Simulation summary

Sc3InS6 [I41/amd, no. 141]
functional: DFT-HSE06
magnetic moment: 0.00 μB per atom

Li4Zn3In [P-4m2, no. 115]
functional: DFT-r2SCAN
magnetic moment: 0.00 μB per atom

Cs2TlCaBr6 [Fm-3m]
functional: r2SCAN+rVV10
magnetic moment: 0.00 μB per atom

HgFe2O4 (mercury ferrite) [Fd-3m, no. 227]
functional: r2SCAN+U
magnetic moment: 0.00 μB per atom

Sb3Te2Se2 [C2/m, no. 12]
functional: r2SCAN+rVV10
magnetic moment: 0.00 μB per atom

Li2EuSiSe4 [I-42m]
functional: DFT-r2SCAN
magnetic moment: 0.00 μB per atom

RbCuO2 [Cmcm]
functional: r2SCAN+U
magnetic moment: 0.00 μB per atom

Y4BS3 [Pm-3m, no. 221]
functional: DFT-r2SCAN
magnetic moment: 0.00 μB per atom